At the RPBE ΔSCF on r2SCAN+rVV10 geometries level, a surface W atom (bonded to 10 W, and to O of the adsorbate; 0.1 Å above the adsorbate-free surface's top heavy atom; one of 2 alike) beside reacted Si(OEt)4 (split into C6H15O3Si (on W) and C2H5O (on W)) on W(110) (clean surface) (adsorbate coverage of 0.88 per nm²) (remark: its lab check passed, but had no case like this; other products may be lower) shows a binding energy of the W 4f7/2 photoemission line (zero at the Fermi level, calibrated using one measured line) of 31.34 eV and a W 4f7/2 binding energy shift relative to the substrate peak of -0.06 eV.